First-principles data

orthorhombic Pt₅Al₇ (Amm2) was studied in DFT-LDA (remark: doubtful: it includes the strain energy of another functional's geometry), where its enthalpy of formation equals -0.75 eV atom⁻¹.

orthorhombic Sn₅C (Fmmm) was studied in PET-OMAD-S (machine-learned potential), where its enthalpy of formation equals 0.69 eV atom⁻¹.

Within r2SCAN meta-GGA, In3BiTe4 (I4/mmm) is found to have an enthalpy of formation of -0.32 eV atom⁻¹.

Within MACE-MPA-0 (machine-learned potential), monoclinic AgCu₅ (P2/m) is found to have an enthalpy of formation of 0.07 eV atom⁻¹.

tetragonal CaCo₂AsP (I4mm) was studied in r2SCAN meta-GGA (remark: doubtful: it includes the strain energy of another functional's geometry), where its enthalpy of formation equals -0.72 eV atom⁻¹.

BeCu2GeTe4 (I-4) was studied in DFT-LDA, where its enthalpy of formation equals -0.14 eV atom⁻¹.

Within r2SCAN meta-GGA, monoclinic FrAgCu₂S₂ (C2/c) (chemically ordered, P1̄) is found to have an enthalpy of formation of -0.59 eV atom⁻¹.

In3P2As (P-4m2) (P-4m2 order with 44% unlike pairs) was studied in r2SCAN meta-GGA, where its enthalpy of formation equals -0.37 eV atom⁻¹.

Within SCAN, tetragonal LaIr₂In₂ (I4/mmm) (remark: doubtful: it includes the strain energy of another functional's geometry) is found to have an enthalpy of formation of -0.36 eV atom⁻¹.

tetragonal PbAl₂SnO₆ (P4/mmm) was studied in HSE06 hybrid DFT (remark: doubtful: it includes the strain energy of another functional's geometry), where its enthalpy of formation equals -1.86 eV atom⁻¹.

Within r2SCAN meta-GGA, rhombohedral Ge₃Pb₃C₄ (R3m) is found to have an enthalpy of formation of 1.13 eV atom⁻¹.

orthorhombic Hg₅SnSe₄Te₂ (Pmm2) was studied in DFT (PBEsol), where its enthalpy of formation equals 0.00 eV atom⁻¹.

Within MACE-MPA-0 (machine-learned potential), Ni5CuGa4 (P4/mmm) is found to have an enthalpy of formation of -0.31 eV atom⁻¹.

Within HSE06+D3(BJ), trigonal Hf₂TiS₄Se₂ (P3̄m1) (remark: doubtful: it includes the strain energy of another functional's geometry) is found to have an enthalpy of formation of -1.66 eV atom⁻¹.

monoclinic TaNb₃As₄ (Cm) was studied in revTPSS (remark: doubtful: it includes the strain energy of another functional's geometry), where its enthalpy of formation equals -0.73 eV atom⁻¹.

orthorhombic TaRuCoCu (Pmmm) was studied in MACE-MPA-0 (machine-learned potential), where its enthalpy of formation equals -0.15 eV atom⁻¹.

Within DFT-LDA, tetragonal Ag₂AlGaSe₄ (I4̄) (remark: doubtful: it includes the strain energy of another functional's geometry) is found to have an enthalpy of formation of -0.45 eV atom⁻¹.

cubic In₂Ga₂PAs₃ (F4̄3m) was studied in r2SCAN meta-GGA, where its enthalpy of formation equals -0.39 eV atom⁻¹.

monoclinic BiSb₃Te₆ (C2/c) was studied in DFT (PBEsol), where its enthalpy of formation equals -0.02 eV atom⁻¹.

NiAl7 (I4/mmm) was studied in MACE-MPA-0 (machine-learned potential), where its enthalpy of formation equals -0.10 eV atom⁻¹.

rhombohedral Nb₄W₂CoPt (R3̄m) was studied in HSE06 hybrid DFT (remark: doubtful: it includes the strain energy of another functional's geometry), where its enthalpy of formation equals -0.16 eV atom⁻¹.

TiSiC2 (P63mc) was studied in PET-OMat-S (machine-learned potential), where its enthalpy of formation equals -0.08 eV atom⁻¹.

Within DFT (PBEsol), cubic Sr₂PdAg (Fm3̄m) is found to have an enthalpy of formation of -0.35 eV atom⁻¹.

orthorhombic Li₅NBr₂ (Immm) was studied in LAK, where its enthalpy of formation equals -1.17 eV atom⁻¹.